First-principles data

a-InGaZnO4 obtained at a quenching rate of 270 K ps⁻¹, O atom (bonded to 1 In, 1 Ga and 2 Zn; 3.81 Å from the defect) at interstitial H (charge -1; as a hydroxyl; nearest metals Zn at 2.6 Å, Zn at 2.7 Å, Zn at 2.8 Å, In at 2.9 Å and In at 3.3 Å) | r2SCAN (remark: not checked against measurements; a learned potential made the glass; metals trap two of the electrons, and in HSE06 such forms are almost never as stable as charge +1; includes a lasting rearrangement of the glass; without the cell's charged background, about 0.2 eV higher per unit of positive charge; with the core hole its sign may differ) | O 1s XPS binding energy shift (initial-state approximation) referenced to the mean of all O sites in the defect-free film 0.62 eV | initial-state O 1s core-level shift (CLS) from the same atom's binding energy in the pristine structure -0.23 eV